Simulation summary

We ran r2SCAN+rVV10 on the band of the Hf-O stretch of OH bonded to Hf (mixed with the bend of OH bonded to Hf; the higher in wavenumber of 2 such; one mode per cell) at the reacting site before the step Hf-O-H* + ZrCl4 → Hf-O-ZrCl3* + HCl (earlier: HfCl4 binds at O-H and loses Cl as HCl, then H2O replaces the grafted group's Cl with OH, releasing HCl (three times)) on alpha-cristobalite SiO2 (101) surface carrying 4.9 × 10¹⁴ single silanols/cm² (cell area 1.6 nm²) (remark: not checked against measurements; less sure, as it couples to atoms that were held) and found that its infrared intensity per cell for polarization perpendicular to the surface is 0.7 km/mol. We ran r2SCAN+rVV10 on the band of the rock of CH3 bonded to Sn (the lower in wavenumber of 2 such; 2 modes per cell) at the reacting site after the step O-SnMe3* + H2O → O-SnMe2(OH)* + CH4 (earlier: SnMe4 binds at O-H and loses Me as CH4) on amorphous InGaZnO4 surface carrying 6.9 × 10¹⁴ OH/cm² (cell area 1.2 nm²) (remark: not checked against measurements; one small patch, and a learned potential made the glass; the product may have lower forms) and found that its infrared intensity per cell for polarization perpendicular to the surface is 0.4 km/mol. We ran GGA-PBEsol on the band of the twist of BH2 bonded to Si and Sn (mixed with the bend of SiH bonded to B, two Si and Sn; one mode per cell) at the reacting site after the step BH3(g) → BH2* + H* (at the two atoms of one dimer (bare Si and bare Sn)) on bare silicon (001) surface with a 2×1 reconstruction (cell area 2.4 nm²) (remark: not checked against measurements; the product may have lower forms; rough, from few k-points) and found that its infrared intensity per cell, sum of the two in-plane polarizations is 1.9 km/mol. We ran r2SCAN+rVV10 on the band of the up-and-down vibration of H bonded to three Ru (mixed with the in-plane vibration of H bonded to three Ru; 3 modes per cell) at the reacting site after the step SiH3* → SiH2* + H* (earlier: SiH4 dissociates at its bond to H) on Ru(0001) (clean) (cell area 1.0 nm²) (remark: not checked against measurements; other bonds also changed, which the equation doesn't show; the product may have lower forms) and found that its infrared intensity per cell for polarization perpendicular to the surface is 0.0 km/mol. We ran GGA-PBEsol on the band of the scissor of NH2 bonded to Si (one mode per cell) at the reacting site after the step N-H* + SiMe3Cl → N-SiMe3* + HCl on β-Si3N4(0001) with 6.0 NH2/nm² and 6.0 NH/nm² (cell area 1.5 nm²) (remark: not checked against measurements; the product may have lower forms; rough, from few k-points) and found that its infrared intensity per cell, sum of the two in-plane polarizations is 9.2 km/mol.